{"compound": "PoTeSe4", "space_group": "C2, #5", "method": "DFT (LDA)", "remark": "doubtful: it relaxed to a cell whose proportions differ from the given one's by over 8%", "volume [Å³/atom]": 26.3}
{"compound": "InAl3P2As2", "space_group": "Amm2, #38", "system": "+2.4% uniaxial strain along [100]", "method": "AK13", "computed band gap [eV]": 2.39}
{"compound": "strontium titanium antimonide (SrTiSb)", "space_group": "I4/mmm, #139", "system": "+1% biaxial strain in the (110) plane", "method": "r2SCAN+SOC", "volume [Å³/atom]": 28.1}
{"compound": "NbRh intermetallic", "space_group": "P2/m, #10", "system": "at 3 GPa", "method": "hybrid DFT (HSE06)", "density of states within about 0.2 eV of the Fermi level [states/eV per atom]": 0.766}